DFT results

a-SiBCN containing 8 at.% H (Si28B24N54C8H10 cell), reaction B-N + CH3OH → B-OCH3 + H-N of one molecule with one B-N bond, one site selected for a low TS, d(B–N) = 1.46 Å, neighbors: 2 N + 1 C (attacked B), 1 B + 2 Si (leaving N), angles to the bond at N = 109°, 114°
functional: r²SCAN+rVV10
remark: the glass is a bond-switching model; this glass's gap and easiest reactions may be those of defects
zero-point correction to the energy of the molecule beside the bond before it reacts (relative to the free gas and the empty glass): 0.08 eV